Calculated properties

Within DD-PBE0 on HSE06 geometries, P substituting for C adjacent to Be substituting for Si in 4H-carborundum (4H polytype, charge 0, spin 1/2, on the hexagonal site of Si and the quasi-cubic site of C, about C1 symmetry, nucleus: C with 1 Be at 1.85 Å and 3 Si at 1.86 to 1.88 Å, 2.91 Å from the atom with the most spin) is found to have an isotropic ¹³C hyperfine coupling a of 30.2 MHz, an axial ¹³C hyperfine coupling b (A∥ = a + 2b) of 16.9 MHz and a net spin on the atom (in its Voronoi cell) of 0.167 electrons. Within r²SCAN on HSE06 geometries, O on C's site next to a vacancy of C in C (Fd-3m) (charge +1, spin 1/2, about Cs symmetry, nucleus: C with 4 C at 1.53 to 1.55 Å, 2.42 Å from the atom with the most spin, mean of 2 alike, the lower in isotropic coupling's size of 2 such) (remark: may be spin-contaminated; in a test radical the isotropic part was over 25% off the all-electron value) is found to have an isotropic ¹³C hyperfine coupling a of 32.8 MHz and an axial ¹³C hyperfine coupling b (A∥ = a + 2b) of 4.84 MHz.